DFT results

Crystal; Symmetry; Case; Method; Result
CeF8K2Lu; P4/mmm, no. 123; -; r2SCAN; largest local magnetic moment (spin contribution) 0.950 μ_B
BaIrO4Rb2; P-4m2, no. 115; -; r2SCAN; largest local magnetic moment (spin contribution) 1.675 μ_B
Mg2In3MnS8; R-3m; at 0.5 GPa; HSE06; largest local magnetic moment (spin contribution) 4.183 μ_B
PtS6TiV; Cm, no. 8; -; HSE06+D3(BJ); largest local magnetic moment (spin contribution) 1.176 μ_B
CuSiF6; P-31c; -; LDA+U; largest local magnetic moment (spin contribution) 0.745 μ_B
BiMnO4; I4_1/amd, no. 141; ferromagnetic alignment; LDA+U; largest local magnetic moment (spin contribution) 1.664 μ_B
CrSCl; Pmmn; +1% biaxial strain in the (001) plane; rev-vdW-DF2; "largest local magnetic moment (spin contribution) 2.895 μ_B; magnetocrystalline anisotropy per atom (positive favours an easy axis over an easy plane) -0.003 meV/atom; volumetric magnetocrystalline anisotropy Kmc (positive for easy axis, negative for easy plane) -0.028 MJ/m³; orbital contribution to the magnetic moment of the most magnetic element -0.022 μ_B; strain energy per atom 1.648 meV/atom; direction-averaged in-plane stress σip (positive for tension) 1.445 GPa"
BiMn2Na3O6; C2, no. 5; +2.25% biaxial strain parallel to (001); PBEsol+SOC; "largest local magnetic moment (spin contribution) 3.503 μ_B; maximum on-site orbital magnetic moment (absolute value) 0.001 μ_B"
C4CoHgN4Se4; I-4, no. 82; +0.8% biaxial strain parallel to (001); LDA; largest local magnetic moment (spin contribution) 2.375 μ_B
ErO2Pt; R-3m, no. 166; -; PBEsol; largest local magnetic moment (spin contribution) 2.787 μ_B
BaCF2MnO3; P6_3/m, no. 176; spin-polarized, FM; PBE0-1/3; largest local magnetic moment (spin contribution) 4.380 μ_B
MnSnSr; P4/nmm, no. 129; pressure: 0.5 GPa; GAM; largest local magnetic moment (spin contribution) 4.141 μ_B
C12H11Cl3CoN6; P-1, no. 2; pressure: 0.5 GPa; RS-DDH; largest local magnetic moment (spin contribution) 2.571 μ_B
alpha-O; C2/m; at 1.5 GPa; PBEsol+SOC; "largest local magnetic moment (spin contribution) 0.807 μ_B; maximum on-site orbital magnetic moment (absolute value) 0.001 μ_B"
Rb3MnH6; Fm-3m; -; HSEsol; largest local magnetic moment (spin contribution) 2.265 μ_B
FeO6ZnZr2; R3, no. 146; -; HSE06; largest local magnetic moment (spin contribution) 3.697 μ_B